Computed values

* diamond (C), Ru at a substitutional site (Ru_C), net charge: +1, unpaired electrons: 1, free-carrier scattering omitted: r2SCAN + T-matrix and Boltzmann transport (remark: this method missed its lab check on dopants that give free carriers; leaves out scattering by the defect's spin or reorientation; rough, as its electronic state depends on the k-points; sensitive to a small gap between the defect's levels) threshold defect concentration (lowering the lattice thermal conductivity at 300 K by 10%) 1.2e+18 cm⁻³, threshold defect concentration (lowering the lattice thermal conductivity at 300 K by 50%) 1.8e+19 cm⁻³
* corundum-type Ga2O3, F in an interstitial position (F_i), -1 charge state, excluding phonon scattering by free carriers, isotropic average: HSE06 (partly with r2SCAN force constants) + T-matrix and Boltzmann transport (remark: the same calculation in r2SCAN missed its lab check on dopants that give free carriers; the defect's scattering is probably a little low) threshold defect concentration (lowering the lattice thermal conductivity at 300 K by 10%) 1.6e+20 cm⁻³